Simulation summary

formula  symmetry  case  theory  remark  result
RhCo3P  Pm-3m  -  r²SCAN  -  theoretical energy band gap 0.00 eV
tetragonal intermetallic MnPt₂Cd  P4/mmm  -  PET-OMat-S (machine-learned potential)  -  formation energy from the elements -0.37 eV/atom
In3Al4P4As3  R3m  at 4.5 GPa  HSE  -  relative volume change -5.261 %
In2Al2NAs3  Pmm2  +2% uniaxial strain along [001]  GFN1-xTB (tight binding)  doubtful: it relaxed to a cell whose proportions differ from the given one's by over 8%  cell volume per atom 20.5 Å^3/atom